Calculated properties

[optB88-vdW//rev-vdW-DF2] the reaction MoF6* → MoF5* + F* on Si-terminated tetragonal MoSi2(112) precovered with 19.4 Mo per nm², 1.24 nm² cell (remark: the same calculation in rev-vdW-DF2 missed its lab check on clean surfaces' barriers; an adsorbed state may be short-lived; further bonds break past the saddle): activation energy from the adsorbed reactant = 0.06 eV
[optB88-vdW//rev-vdW-DF2] reaction SiH3N(CH3)2* → N(CH3)2* + SiH3* on Si-terminated MnP-type RhSi(011) (axes b < a < c) precovered with 7.6 Cl per nm², simulation cell of 1.58 nm² in the surface plane (remark: the same calculation in rev-vdW-DF2 missed its lab check on clean surfaces' barriers; the layer rearranges into a higher form than its reference, and a lower one may exist): activation energy from the adsorbed reactant = 0.52 eV
[r2SCAN+rVV10//rev-vdW-DF2] the reaction Cu(hfac)(vtms)* → Cu(CF3C(O)CC(CF3)O)(vtms)* + H* on Al-terminated θ-CuAl2(001) precovered with 21.9 Cu per nm², 1.83 nm² cell, hfac: hexafluoroacetylacetonate, vtms: vinyltrimethylsilane, SiC5H12 (remark: the same calculation in rev-vdW-DF2 missed its lab check on clean surfaces' barriers; the surface itself rearranges; the layer rearranges into a lower form than its reference; it may split as it lands; counts from the reactant's rearranged layer; the top may be too high, as its layer is in a higher form than the reactant's; the layer is metastable): activation energy from the adsorbed reactant = 1.77 eV
[r2SCAN+rVV10//rev-vdW-DF2] elementary step Co(CH2CHCH)(CO)3* → Co(CO)3* + CH2CHCH* on CoSi2(110) with mixed Co/Si termination (remark: the same calculation in rev-vdW-DF2 missed its lab check; further bonds break past the saddle): activation energy from the adsorbed reactant = 0.38 eV
[RPBE//rev-vdW-DF2] Mo(N(CH3)2)4* → Mo(CH3NCH2)(N(CH3)2)3* + H* on Mo(321) with 5.4 CH3 nm⁻² preadsorbed, simulation cell of 1.67 nm² in the surface plane (remark: the layer rearranges into a higher form than its reference, and a lower one may exist; the search may have missed a lower arrangement of the layer; the reactant is unbound in this method, so this means little): activation energy from the adsorbed reactant = 0.63 eV
[optB88-vdW//rev-vdW-DF2] dissociation of Ni(CH3N(CH3)CH2C(CH3)O)* into Ni* and CH3N(CH3)CH2C(CH3)O* on Al-terminated NiAl(100) (remark: the same calculation in rev-vdW-DF2 missed its lab check; an earlier saddle may be higher): activation energy from the adsorbed reactant = 0.50 eV
[r2SCAN+rVV10//rev-vdW-DF2] the reaction Al(CH3)3* → Al(CH3)2* + CH3* on Al/Sc-terminated Al3Sc(111) precovered with 2.5 (MeCp) per nm², 2.03 nm² cell (remark: the same calculation in rev-vdW-DF2 missed its lab check on clean surfaces' barriers; the surface itself rearranges; the layer rearranges into a higher form than its reference, and a lower one may exist; may include a further rebuilding of the surface): activation energy from the adsorbed reactant = 0.39 eV, reverse reaction barrier with respect to separately adsorbed products = 0.56 eV
[optB88-vdW//rev-vdW-DF2] reaction Hf(N(CH3)2)3(NH)* → Hf(N(CH3)2)3N* + H* on Hf/N-terminated HfN(100) (remark: the same calculation in rev-vdW-DF2 missed its lab check): activation energy from the adsorbed reactant = 1.60 eV